According to DFT-r2SCAN, LaCu2GeSi [I4mm, #107] has a real part of the relative permittivity at 633 nm of 1.7 and an ε″(633 nm) of 16. At the DFT-r2SCAN level, Zr5MoN6 [C2/m, #12] shows a real part of the relative permittivity at 633 nm of -16 and an ε″(633 nm) of 17.